Calculated properties

Task: estimate the r²SCAN result for F at an interstitial site next to H at an interstitial site (Fᵢ–Hᵢ) in monoclinic HfO₂ (P2₁/c) (spin state with total moment 1 μB for defect charge +1 and 0 μB for defect charge 0) (remark: the host also self-traps holes; such energies were too low in their lab check).
Answer: vertical photoionisation energy for hole release from charge state +1 1.84 eV